We ran r2SCAN meta-GGA on the (210) face of HfTi2O6 (hafnium titanium oxide) (space group Pbcn, #60) and found that its surface energy is 1.30 J/m2. When the (213) face of AgZn2InO4 (silver zinc indium oxide) (space group I-42m, #121) is calculated with r2SCAN meta-GGA, the surface energy is 1.04 J/m2. We ran r2SCAN meta-GGA on the (11-2) surface of MgNiSi2 (space group P21/m) (no spin) and found that its surface energy is 1.19 J/m2. When the (116) face of CuHgTe2 (copper mercury telluride) (space group I-42d, #122) is calculated with r2SCAN+rVV10, the surface energy is 0.41 J/m2. When the (103) face of La2InO2 (lanthanum indium oxide) (space group I4/mmm, #139) is calculated with GGA-PBEsol, the surface energy is 0.64 J/m2. When the (001) face of Pt-Cu-Al compound Pt4Cu3Al (space group I4/mmm, #139) is calculated with r2SCAN meta-GGA, the surface energy is 1.90 J/m2. We ran r2SCAN meta-GGA on the (021) face of Ca3Ga3Si2 (calcium gallium silicide) (space group Cmcm, #63) and found that its surface energy is 0.74 J/m2. When the (10-10) face of KSnSb (potassium tin antimonide) (space group P6_3mc, #186) is calculated with r2SCAN+rVV10, the surface energy is 0.51 J/m2. When the (31-1) face of Pd-In compound Pd7In5 (space group C2/m, #12) is calculated with r2SCAN meta-GGA, the surface energy is 1.00 J/m2. We ran r2SCAN meta-GGA on the (113) face of UAl2Ge (uranium aluminum germanide) (space group P4/mmm, #123) and found that its surface energy is 1.27 J/m2. When the (11-20) face of LiMgF3 (lithium magnesium fluoride) (space group R3c, #161) is calculated with r2SCAN meta-GGA, the surface energy is 0.87 J/m2. When the (105) face of stannite Ag2CdGeSe4 (space group I-42m, #121) is calculated with r2SCAN+rVV10 (remark: perhaps lowered by a distortion), the surface energy is 0.46 J/m2.